trigonal LiSbTe2 [P-3m1, trigonal], (10-10) facet, film thickness 11.1 Å by GGA-PBEsol => surface energy 0.38 J/m²